DFT results

[PBEsol] scandium tantalate (Pc, no. 7): average distance from Ta to its 7 nearest neighbors = 2.056 Å